Calculated properties

BeK2GeTe4 (I-4, #82), +3% equibiaxial strain in (001), other strain components zero by rSCAN => E(ε) − E(0) 11.37 meV/atom, mean in-plane stress (negative in compression) 1.723 GPa